[rev-vdW-DF2] reaction cyclo[CH(SiCl)CHCHCHCH]* → cyclo[CH(Si)CHCHCHCH]* + Cl* on Mo/Si-terminated tetragonal MoSi2(110) (remark: the saddle is mainly another motion than the bond's breaking): Cl-Si bond length in the transition state (breaking bond) = 2.20 angstrom, transition-state imaginary-mode wavenumber with immobile slab atoms, sign dropped = 29 cm^-1, net atomic Bader charges summed over the adsorbate in the transition state = -0.39 e, ZPE difference between transition state and initial state = 0.00 eV